DFT results

We ran DFT (LDA) on Zn2ScCaGe2 [P-3m1, No. 164] (remark: doubtful: it includes the strain energy of another functional's geometry) and found that its E_f is -0.6 eV/atom.
When Zn5Be2Se2Te5 [R3m, No. 160] is calculated with DFT-r2SCAN, the E_f is -0.6 eV/atom.
When YLaSi2O7 [C2/c, No. 15] (ordered C2 structure with 33% unlike-atom pairs) is calculated with DFT-r2SCAN, the E_f is -3.5 eV/atom.
We ran r2SCAN+rVV10 on PtZrVSe6 [P3m1, No. 156] (remark: doubtful: it includes the strain energy of another functional's geometry) and found that its E_f is -0.9 eV/atom.
When TaCs2Cl6 [P-3m1, No. 164] is calculated with MS-PBEl, the E_f is -1.6 eV/atom. When TaCs2Cl6 (Fm-3m) is measured, the formation enthalpy is -1711 kJ/mol (single crystal, 298 K).
We ran DFT (LDA) on Al6NiTi [C2/m, No. 12] (ordered C2/m structure with 83% unlike-atom pairs) (remark: doubtful: it includes the strain energy of another functional's geometry) and found that its E_f is -0.3 eV/atom.
When PtCoRh6 [Cmmm, No. 65] is calculated with MACE-MPA-0 (machine-learned potential), the E_f is 0.0 eV/atom.
We ran DFT (LDA) on PtNiNb6 [Pm-3, No. 200] and found that its E_f is -0.2 eV/atom.